Simulation summary

When Ta solute at a Σ17 [001](410) symmetric tilt GB in fcc Cu (areal solute density 1/0.79 nm⁻²) is calculated with RPBE (remark: the same calculation in r2SCAN missed its lab check), the ΔE_seg for the most stable segregation site, bulk Cu substitutional reference (negative = attractive) is -0.79 eV.
We ran DFT-r2SCAN on Pd at the Cu(001)/TiN(001) coincidence interface (substituting at the most open Cu lattice site, areal density one solute per 0.83 nm², 13:9 cell matching, rotation angle 33.7°, TiN in-plane strains of 1.5% and 1.5%) (remark: not checked against measurements; an idealized interface, with no sites tried inside the TiN) and found that its impurity segregation energy with respect to the substitutional position in bulk Cu (negative = attractive) is -0.39 eV.